{"formula": "(101)-oriented α-cristobalite SiO2 with surface concentrations of 2.4 × 10¹⁴ OSi(CH3)3/cm² and 2.4 × 10¹⁴ OH/cm²", "case": "O atom (in C3H6O; bonded to C, and to Si of the surface) of reacted acetone (turned into C4H9O (with CH3 from the slab, on Si)), surface coverage 0.61 nm⁻²", "xc": "r2SCAN on r2SCAN+rVV10 geometries", "remark": "one of several forms of this termination; other products may be lower", "Bader charge of O (ground state) [e]": -1.41, "Bader charge of O (with the core hole, counting its charge) [e]": -0.80, "adsorbate's gain of Bader electrons with the core hole (which overstates the charge transfer)": 0.33}
{"formula": "InGaZnO4", "sg": "P2/m", "case": "Hf atom occupying an In lattice site paired with a Hf atom occupying an In lattice site, Ga and Zn ordered in rows, charge +2, on the In site with 6 O at 2.17 to 2.23 Å, atom: O with 1 Zn at 2.08 Å, 2 Hf at 2.09 to 2.18 Å and 1 In at 2.19 Å, 2.1 Å from the defect", "xc": "r2SCAN", "Bader charge of O (ground state) [e]": -1.32, "change in the Bader charge of O (from the perfect crystal) [e]": -0.04}